First-principles data

1. amorphous InGaZnO₄ quenched at 3 K/ps, In atom (neighbours O at 2.03, 2.11 and 2.18 Å; H at 1.77 Å; nearest metal In at 3.06 Å; 1.77 Å from the defect) at an O vacancy holding one H (charge 0; as H on metal; the missing O was bonded to 3 In; nearest metals In at 2.1 Å, In at 2.1 Å, In at 2.2 Å, Zn at 2.9 Å and Ga at 3.5 Å): LAK on r2SCAN geometries (remark: a learned potential made the glass; it may ionize in a larger cell; this form is never the stable one in HSE06) net s spin on the atom (in its PAW sphere) 0.012 electrons, net p spin on the atom (in its PAW sphere) 0.026 electrons, net d spin on the atom (in its PAW sphere) 0.010 electrons